First-principles data

- CuNi [Cmmm], pressure: 12 GPa: DFT (LDA) (remark: doubtful) N(E) within ~0.2 eV of EF 0.819 states/eV per atom
- CoFeNiPd [Pmmm], +1.2% shear deformation between [001] and [100]: DFT-PBE N(E) within ~0.2 eV of EF 0.669 states/eV per atom, spin polarisation in the vicinity of the Fermi level -58.29 %, highest spin moment of any atom 2.897 Bohr magnetons, elastic strain energy 0.724 meV per atom, τ 1.454 GPa